HgZn2Se3 (Fdd2) by r2SCAN, on the structure from r2SCANh -> ε∞ (r2SCAN) 7.84
BaLaAlO4 (P212121) by r2SCAN, on the structure from HSE06 -> ε∞ (r2SCAN) 3.84
In2(CN2)3 (R-3c) by r2SCAN, on the structure from HSE06 -> ε∞ (r2SCAN) 3.80
Ga2GeSe (I-42d) by r2SCAN, on the structure from HSE06 -> ε∞ (r2SCAN) 12.51